Q: What does r²SCAN give for IrRu3 (Imm2)?
A: The average distance from Ir to its 12 nearest neighbors is 2.684 Å.

Q: What does r²SCAN give for IrRh3Cu (Cm)?
A: The average distance from Ir to its 12 nearest neighbors is 2.666 Å and the average distance from Rh to its 12 nearest neighbors is 2.670 Å.